Simulation summary

Q: What does DFT-PBEsol give for La₅LuIn₂N₂ in I4/mmm?
A: The softest optical mode frequency at q = 0 (negative if unstable) is 31.94 cm^-1.

Q: What does DFT-r2SCAN give for L10 AuCu in P4/mmm?
A: The softest optical mode frequency at q = 0 (negative if unstable) is 135.7 cm^-1.

Task: estimate the Stillinger-Weber (force field) result for Cd₂Hg₃S₃Se₂ in Imm2.
Answer: softest optical mode frequency at q = 0 (negative if unstable) 43.69 cm^-1

Q: What does SG4 give for Sn6STe5 in P-3m1 (at 3 GPa)?
A: The softest optical mode frequency at q = 0 (negative if unstable) is 39.26 cm^-1.

Task: estimate the DFT-PBEsol result for Zr2TaN3 in Immm.
Answer: softest optical mode frequency at q = 0 (negative if unstable) 92.01 cm^-1

Q: What does DFT-r2SCAN give for MoPt₂Zn in P4/mmm?
A: The softest optical mode frequency at q = 0 (negative if unstable) is 90.08 cm^-1.

Q: What does DFT-HSE06 give for YAuGe in P6₃mc?
A: The softest optical mode frequency at q = 0 (negative if unstable) is 70.31 cm^-1.

Q: What does PBE0 give for MgCuF₄ in P2₁/c?
A: The softest optical mode frequency at q = 0 (negative if unstable) is 88.70 cm^-1.

Task: estimate the DFT-r2SCAN result for CsBi2F7 in Cmmm (at 2.5 GPa).
Answer: softest optical mode frequency at q = 0 (negative if unstable) -93.76 cm^-1, mean high-frequency relative permittivity 2.776 and zero-frequency electronic refractive index (directional average) 1.666

Task: estimate the optB88-vdW result for Ti₂TaSb in P4/mmm.
Answer: softest optical mode frequency at q = 0 (negative if unstable) 115.0 cm^-1

Q: What does PET-OMat-S+D3(BJ) (machine-learned potential) give for MgPtO3 in Cmcm?
A: The softest optical mode frequency at q = 0 (negative if unstable) is 82.12 cm^-1.

Task: estimate the HISS result for CuAl in Pm3̄m (ε_biax = +2.4% in the (001) plane).
Answer: softest optical mode frequency at q = 0 (negative if unstable) 246.7 cm^-1